Within DFT-HSE06, the Sr_Hf–H_i center in polar orthorhombic hafnia [Pca21] (remark: the host may rearrange around Sr_Hf–H_i(+2); the host may rearrange around Sr_Hf(+2)) is found to have an E_bind for Fermi level at the host's own trapped hole's level (positive = bound) of -0.16 eV.